DFT results

Within DFT (PBE), ScGa3O6 in Cm is found to have a mean distance from the Sc site to its 4 nearest neighbours of 2.027 Å.